When substitutional Cu on the Sc site in Sr2Sc2O5 [C2/m, monoclinic] is calculated with the study of a defect (r²SCAN, against HSE06's band edges), the defect formation energy (DFE) with EF at the center of the band gap, under defect-favoring growth conditions is 0.05 eV. We ran the study of a defect (r²SCAN+rVV10, against HSE06's band edges) on C in an interstitial position in galena (PbS) and found that its defect formation energy (DFE) with EF at the center of the band gap, under defect-favoring growth conditions is 4.43 eV and its interstitial formation energy at mid-gap (elemental reference) is 4.43 eV. When substitutional Hg on the Si site in 24R-SiC [R3m, rhombohedral] is calculated with the study of a defect (r²SCAN, against HSE06's band edges), the defect formation energy (DFE) with EF at the center of the band gap, under defect-favoring growth conditions is 6.43 eV. When substitutional Cu on the Zn site in Zn3BeS4 [R3m, rhombohedral] is calculated with the study of a defect (r²SCAN, against HSE06's band edges, with one trapped carrier's self-interaction removed), the defect formation energy (DFE) with EF at the center of the band gap, under defect-favoring growth conditions is -0.26 eV.